Computed values

We ran PBEsol on a vacancy on N's site in wurtzite AlN (in the q = +3 charge state) (remark: a lower structure may have been missed; this charge state may not be the stable one) and found that its vacancy–Al distance (3 nearest Al atoms) is 2.26 Å and its radial distance r from the vacancy to its 4th nearest aluminum atom is 2.55 Å.